Calculated properties

## CuAu(101) bonded to LiF(001) (rock salt structure)
r2SCAN+rVV10 results
separation between the metal and substrate slabs: 2.94 Å

## Nb(110) bonded to SrO-terminated SrTiO3(001) (cubic perovskite structure)
r2SCAN+rVV10 results
separation between the metal and substrate slabs: 2.37 Å